First-principles data

Compound & Method & Remark & Result & expt. \\
\hline
β-Al0.25Ga1.75O3/β-Al0.75Ga1.25O3 on β-Ga2O3(001) & a dielectric-dependent hybrid + spin-orbit coupling & - & Ec(β-Al0.75Ga1.25O3) - Ec(β-Al0.25Ga1.75O3) 0.438 eV; calculated energy gap of β-Al0.25Ga1.75O3 5.23 eV; calculated energy gap of β-Al0.75Ga1.25O3 5.71 eV & - \\
In0.4375Al0.5625As/In0.4375Al0.5625P on In0.1875Al0.8125As(001) & HSE06 + spin-orbit coupling & - & Ec(In0.4375Al0.5625P) - Ec(In0.4375Al0.5625As) -0.116 eV; Ev(In0.4375Al0.5625As) - Ev(In0.4375Al0.5625P) 0.483 eV; calculated energy gap of In0.4375Al0.5625As 1.64 eV; calculated energy gap of In0.4375Al0.5625P 2.00 eV & - \\
Si0.6875Ge0.1875Sn0.125/Si1−xGex (x = 0.125) heterojunction, pseudomorphic on Si(001) & HSE06 + spin-orbit coupling & - & Ec(Si0.875Ge0.125) - Ec(Si0.6875Ge0.1875Sn0.125) 0.00144 eV; Ev(Si0.6875Ge0.1875Sn0.125) - Ev(Si0.875Ge0.125) 0.511 eV; calculated energy gap of Si0.6875Ge0.1875Sn0.125 0.510 eV; calculated energy gap of Si0.875Ge0.125 1.02 eV & - \\
germanium/Si1−xGex (x = 0.6875) heterojunction, pseudomorphic on Si0.125Ge0.875(001) & HSE06 + spin-orbit coupling & - & Ec(Si0.3125Ge0.6875) - Ec(Ge) -0.127 eV; Ev(Ge) - Ev(Si0.3125Ge0.6875) 0.248 eV; calculated energy gap of Ge 0.707 eV; calculated energy gap of Si0.3125Ge0.6875 0.827 eV & - \\
indium phosphide/InxGa1−xP (x = 0.8125) heterojunction, pseudomorphic on InP(001) & HSE06 + spin-orbit coupling & - & Ec(In0.8125Ga0.1875P) - Ec(InP) 0.0548 eV; Ev(InP) - Ev(In0.8125Ga0.1875P) -0.0708 eV; calculated energy gap of InP 1.38 eV; calculated energy gap of In0.8125Ga0.1875P 1.37 eV & - \\
In0.9375Ga0.0625P0.4375Sb0.5625/indium antimonide heterojunction, pseudomorphic on InP0.3125Sb0.6875(001) & HSE06 + spin-orbit coupling & - & Ec(InSb) - Ec(In0.9375Ga0.0625P0.4375Sb0.5625) 0.219 eV; Ev(In0.9375Ga0.0625P0.4375Sb0.5625) - Ev(InSb) -0.345 eV; calculated energy gap of In0.9375Ga0.0625P0.4375Sb0.5625 0.242 eV; calculated energy gap of InSb 0.116 eV & - \\
Ba0.5Sr0.5TiO3/SrZr0.25Ti0.75O3 on NdGaO3(001) & a dielectric-dependent hybrid + spin-orbit coupling & this method failed a lab check: barrier for electrons & Ec(SrZr0.25Ti0.75O3) - Ec(Ba0.5Sr0.5TiO3) 0.0982 eV & - \\
In0.9375Al0.0625As0.875Sb0.125/In0.3125Al0.375Ga0.3125As0.3125Sb0.6875 heterojunction, pseudomorphic on GaSb(001) & HSE06 + spin-orbit coupling & - & Ec(In0.3125Al0.375Ga0.3125As0.3125Sb0.6875) - Ec(In0.9375Al0.0625As0.875Sb0.125) 0.798 eV; Ev(In0.9375Al0.0625As0.875Sb0.125) - Ev(In0.3125Al0.375Ga0.3125As0.3125Sb0.6875) -0.203 eV; calculated energy gap of In0.9375Al0.0625As0.875Sb0.125 0.250 eV; calculated energy gap of In0.3125Al0.375Ga0.3125As0.3125Sb0.6875 0.845 eV & - \\
silicon/germanium heterojunction, pseudomorphic on Si0.75Ge0.25(001) & HSE06 + spin-orbit coupling & - & Ec(Ge) - Ec(Si) 0.548 eV; Ev(Si) - Ev(Ge) -0.926 eV; calculated energy gap of Si 0.961 eV; calculated energy gap of Ge 0.583 eV & the interface of Ge with Si: valence band offset 0.17 eV (in size, disordered overlayer deposited at room temperature, same for both growth sequences); the interface of Si with Ge: conduction band offset 0.24 eV (in size, 298 K, n-Ge on p-Si heterojunction, capacitance-voltage) \\
Si0.78125Ge0.1875Sn0.03125/Si1−xGex (x = 0.9375) heterojunction, pseudomorphic on Si(001) & HSE06 + spin-orbit coupling & - & Ec(Si0.0625Ge0.9375) - Ec(Si0.78125Ge0.1875Sn0.03125) 0.308 eV; Ev(Si0.78125Ge0.1875Sn0.03125) - Ev(Si0.0625Ge0.9375) -0.653 eV; calculated energy gap of Si0.78125Ge0.1875Sn0.03125 0.843 eV; calculated energy gap of Si0.0625Ge0.9375 0.498 eV & - \\
In0.5Al0.125Ga0.375As0.125Sb0.875/In0.875Al0.125As0.125Sb0.875 on In0.5Al0.125Ga0.375As0.125Sb0.875(001) & HSE06 + spin-orbit coupling & - & Ec(In0.875Al0.125As0.125Sb0.875) - Ec(In0.5Al0.125Ga0.375As0.125Sb0.875) -0.0226 eV; Ev(In0.5Al0.125Ga0.375As0.125Sb0.875) - Ev(In0.875Al0.125As0.125Sb0.875) -0.118 eV; calculated energy gap of In0.5Al0.125Ga0.375As0.125Sb0.875 0.389 eV; calculated energy gap of In0.875Al0.125As0.125Sb0.875 0.248 eV & - \\
germanium/ZnS1−xTex (x = 0.375) heterojunction, pseudomorphic on Ge(110) & HSE06 + spin-orbit coupling & this method failed a lab check: barrier for electrons & Ec(ZnS0.625Te0.375) - Ec(Ge) 0.147 eV & - \\
AlAs1−xPx (x = 0.6875)/InxAl1−xP (x = 0.1875) heterojunction, pseudomorphic on AlAs0.3125P0.6875(001) & HSE06 + spin-orbit coupling & - & Ec(In0.1875Al0.8125P) - Ec(AlAs0.3125P0.6875) 0.0572 eV; Ev(AlAs0.3125P0.6875) - Ev(In0.1875Al0.8125P) 0.0772 eV; calculated energy gap of AlAs0.3125P0.6875 2.09 eV; calculated energy gap of In0.1875Al0.8125P 2.23 eV & - \\
germanium/AlAs1−xPx (x = 0.375) heterojunction, pseudomorphic on Ge(110) & HSE06 + spin-orbit coupling & this method failed a lab check: barrier for electrons & Ec(AlAs0.625P0.375) - Ec(Ge) -0.114 eV & - \\
Hg0.5Zn0.25Cd0.25Te/MgTe on MgTe(110) & HSE06 + spin-orbit coupling & - & Ec(MgTe) - Ec(Hg0.5Zn0.25Cd0.25Te) 1.53 eV; Ev(Hg0.5Zn0.25Cd0.25Te) - Ev(MgTe) 0.971 eV; calculated energy gap of Hg0.5Zn0.25Cd0.25Te 0.508 eV; calculated energy gap of MgTe 3.01 eV & - \\
InAs0.0625P0.9375/In0.625Ga0.375As0.875P0.125 on InP(001) & HSE06 + spin-orbit coupling & - & Ec(In0.625Ga0.375As0.875P0.125) - Ec(InAs0.0625P0.9375) -0.291 eV; Ev(InAs0.0625P0.9375) - Ev(In0.625Ga0.375As0.875P0.125) -0.359 eV; calculated energy gap of InAs0.0625P0.9375 1.31 eV; calculated energy gap of In0.625Ga0.375As0.875P0.125 0.659 eV & - \\
Si1−xGex (x = 0.25)/Si1−xGex (x = 0.6875) heterojunction, pseudomorphic on Si0.25Ge0.75(110) & HSE06 + spin-orbit coupling & - & Ec(Si0.3125Ge0.6875) - Ec(Si0.75Ge0.25) 0.293 eV; Ev(Si0.75Ge0.25) - Ev(Si0.3125Ge0.6875) -0.253 eV; calculated energy gap of Si0.75Ge0.25 0.917 eV; calculated energy gap of Si0.3125Ge0.6875 0.956 eV & - \\
GaAs/Al0.25Ga0.75As0.8125P0.1875 on GaAs(001) & HSE06 + spin-orbit coupling & - & Ec(Al0.25Ga0.75As0.8125P0.1875) - Ec(GaAs) 0.263 eV; Ev(GaAs) - Ev(Al0.25Ga0.75As0.8125P0.1875) 0.200 eV; calculated energy gap of GaAs 1.30 eV; calculated energy gap of Al0.25Ga0.75As0.8125P0.1875 1.77 eV & - \\
In0.1875Al0.125Ga0.6875As0.375P0.625/gallium arsenide heterojunction, pseudomorphic on GaAs(001) & HSE06 + spin-orbit coupling & - & Ec(GaAs) - Ec(In0.1875Al0.125Ga0.6875As0.375P0.625) -0.239 eV; Ev(In0.1875Al0.125Ga0.6875As0.375P0.625) - Ev(GaAs) -0.275 eV; calculated energy gap of In0.1875Al0.125Ga0.6875As0.375P0.625 1.82 eV; calculated energy gap of GaAs 1.30 eV & - \\
GaAs1−xSbx (x = 0.5625)/In0.1875Ga0.8125As0.5Sb0.5 heterojunction, pseudomorphic on InP(001) & HSE06 + spin-orbit coupling & - & Ec(In0.1875Ga0.8125As0.5Sb0.5) - Ec(GaAs0.4375Sb0.5625) -0.111 eV; Ev(GaAs0.4375Sb0.5625) - Ev(In0.1875Ga0.8125As0.5Sb0.5) 0.00795 eV; calculated energy gap of GaAs0.4375Sb0.5625 0.693 eV; calculated energy gap of In0.1875Ga0.8125As0.5Sb0.5 0.589 eV & - \\
In0.25Al0.625Ga0.125As0.125P0.875/In0.0625Al0.375Ga0.5625As heterojunction, pseudomorphic on GaAs(110) & HSE06 + spin-orbit coupling & - & Ec(In0.0625Al0.375Ga0.5625As) - Ec(In0.25Al0.625Ga0.125As0.125P0.875) 0.202 eV; Ev(In0.25Al0.625Ga0.125As0.125P0.875) - Ev(In0.0625Al0.375Ga0.5625As) -0.554 eV; calculated energy gap of In0.25Al0.625Ga0.125As0.125P0.875 2.10 eV; calculated energy gap of In0.0625Al0.375Ga0.5625As 1.75 eV & - \\
ZnS0.0625Se0.8125Te0.125/ZnxMg1−xS (x = 0.1875) heterojunction, pseudomorphic on Zn0.4375Mg0.5625S(110) & HSE06 + spin-orbit coupling & - & Ec(Zn0.1875Mg0.8125S) - Ec(ZnS0.0625Se0.8125Te0.125) 0.368 eV; Ev(ZnS0.0625Se0.8125Te0.125) - Ev(Zn0.1875Mg0.8125S) 1.79 eV; calculated energy gap of ZnS0.0625Se0.8125Te0.125 2.06 eV; calculated energy gap of Zn0.1875Mg0.8125S 4.22 eV & - \\
Si0.09375Ge0.90625/MgS0.6875Se0.3125 on GaAs(110) & HSE06 + spin-orbit coupling & this method failed a lab check: barrier for electrons & Ec(MgS0.6875Se0.3125) - Ec(Si0.09375Ge0.90625) 0.407 eV & - \\
Si0.5625Ge0.34375Sn0.09375/germanium heterojunction, pseudomorphic on Si0.0625Ge0.9375(001) & HSE06 + spin-orbit coupling & - & Ec(Ge) - Ec(Si0.5625Ge0.34375Sn0.09375) 0.254 eV; Ev(Si0.5625Ge0.34375Sn0.09375) - Ev(Ge) -0.332 eV; calculated energy gap of Si0.5625Ge0.34375Sn0.09375 0.789 eV; calculated energy gap of Ge 0.712 eV & - \\
PbHfO3/PbZr0.5Hf0.5O3 on PbHfO3(001) & a dielectric-dependent hybrid + spin-orbit coupling & this method failed a lab check: barrier for electrons & Ec(PbZr0.5Hf0.5O3) - Ec(PbHfO3) 0.0896 eV & - \\
germanium/Si0.125Ge0.75Sn0.125 heterojunction, pseudomorphic on Ge(001) & HSE06 + spin-orbit coupling & - & Ec(Si0.125Ge0.75Sn0.125) - Ec(Ge) 0.00149 eV; Ev(Ge) - Ev(Si0.125Ge0.75Sn0.125) -0.108 eV; calculated energy gap of Ge 0.716 eV; calculated energy gap of Si0.125Ge0.75Sn0.125 0.609 eV & - \\
ZnxCd1−xSe (x = 0.375)/Zn0.5625Cd0.4375S0.625Se0.1875Te0.1875 heterojunction, pseudomorphic on InP(001) & HSE06 + spin-orbit coupling & - & Ec(Zn0.5625Cd0.4375S0.625Se0.1875Te0.1875) - Ec(Zn0.375Cd0.625Se) 0.256 eV; Ev(Zn0.375Cd0.625Se) - Ev(Zn0.5625Cd0.4375S0.625Se0.1875Te0.1875) -0.0283 eV; calculated energy gap of Zn0.375Cd0.625Se 1.62 eV; calculated energy gap of Zn0.5625Cd0.4375S0.625Se0.1875Te0.1875 1.85 eV & - \\
β-AlxIn1−xGaO3 (x = 0.5)/β-Ga2O3 heterojunction, pseudomorphic on β-Ga2O3(010) & a dielectric-dependent hybrid + spin-orbit coupling & - & Ec(β-Ga2O3) - Ec(β-Al0.5In0.5GaO3) 0.108 eV; calculated energy gap of β-Al0.5In0.5GaO3 4.69 eV; calculated energy gap of β-Ga2O3 5.04 eV & - \\
Al0.25Ga0.75As0.8125P0.1875/aluminum arsenide heterojunction, pseudomorphic on GaAs(001) & HSE06 + spin-orbit coupling & - & Ec(AlAs) - Ec(Al0.25Ga0.75As0.8125P0.1875) -0.178 eV; Ev(Al0.25Ga0.75As0.8125P0.1875) - Ev(AlAs) 0.382 eV; calculated energy gap of Al0.25Ga0.75As0.8125P0.1875 1.77 eV; calculated energy gap of AlAs 1.97 eV & - \\
KTaO3/BaTiO3 on BaTiO3(001) & a dielectric-dependent hybrid + spin-orbit coupling & this method failed a lab check: barrier for electrons & Ec(BaTiO3) - Ec(KTaO3) -0.168 eV & - \\
cadmium selenide/Cd0.3125Mg0.6875S0.9375Se0.0625 heterojunction, pseudomorphic on Zn0.375Cd0.625Se(001) & HSE06 + spin-orbit coupling & - & Ec(Cd0.3125Mg0.6875S0.9375Se0.0625) - Ec(CdSe) 0.989 eV; Ev(CdSe) - Ev(Cd0.3125Mg0.6875S0.9375Se0.0625) 0.934 eV; calculated energy gap of CdSe 1.33 eV; calculated energy gap of Cd0.3125Mg0.6875S0.9375Se0.0625 3.25 eV & - \\
InxAl1−xN (x = 0.0625)/AlxGa1−xN (x = 0.625) heterojunction, pseudomorphic on Al0.625Ga0.375N(10−10) & HSE06 + spin-orbit coupling & - & Ec(Al0.625Ga0.375N) - Ec(In0.0625Al0.9375N) -0.136 eV; calculated energy gap of In0.0625Al0.9375N 4.89 eV; calculated energy gap of Al0.625Ga0.375N 4.62 eV & - \\